DFT results

formula & case & method & remark & spin-state splitting E$_{BS}$-singlet − E$_{triplet}$ [kJ/mol] \\
\hline
gaseous [MoBr5]2 & - & r²SCAN-D4//PBE0-D3(BJ) & a ground state's spin is unsure & 0.7 \\
gaseous Mo(OEt)4 & - & ωB97M(2)//PBE0-D3(BJ) & - & 12.1 \\
gaseous PtBr4 & - & ωB97M-V//PBE0-D3(BJ) & a ground state's spin is unsure & 8.0 \\
gaseous NiCl2(NCMe) & NCMe: acetonitrile & PBE0-D3(BJ) & - & 46.8 \\